Simulation summary

Q: What does r²SCAN+D3(BJ) give for a 2D form of Ga1 Se1 (bilayer, 0° twist, Se at the hollow site)?
A: The ionization energy is 5.72 eV.

Task: estimate the PBE result for a sheet of PtSSe (two layers, turned 180°, Se over Se) (remark: doubtful).
Answer: ionization energy 5.87 eV

Q: What does PBE+D3(BJ) give for a sheet of InS?
A: The ionization energy is 6.40 eV.

Task: estimate the rVV10 result for a 2D form of Ga1 In1 S2 (bilayer, 0° twist, S at the hollow site) (remark: doubtful).
Answer: ionization energy 6.45 eV

Task: estimate the PBE+D3(BJ) result for a 2D form of As1 Cd2 I1 (remark: doubtful).
Answer: ionization energy 4.16 eV

Task: estimate the PBE+D3(BJ) result for a 2D form of S2 Sn1 (bilayer, parallel stacking, S above subsurface S).
Answer: ionization energy 6.73 eV

Q: What does HSE06 give for a 2D form of Ge1 Sc2 Se2 Te2 (remark: doubtful)?
A: The ionization energy is 5.46 eV.

Q: What does rev-vdW-DF2 give for a 2D form of Mo1 Te2 (double layer, interlayer rotation 180°, Te–Te eclipsed across the interface)?
A: The ionization energy is 5.12 eV.